Simulation summary

We ran PBE on MoN2Zr (P-6m2) (+1% biaxial (0001) strain at constant perpendicular cell length) and found that its density of states within about 0.2 eV of the Fermi level is 0.540 states/eV per atom and its mean Fermi velocity is 2.669 10⁵ m/s.
When Mo2Se8TiW (Pmm2) is calculated with rev-vdW-DF2, the formation energy is -0.70 eV per atom.